At the r2SCAN+D4 level, α-CuAlCl4 shows a ρ of 2.71 g/cm3.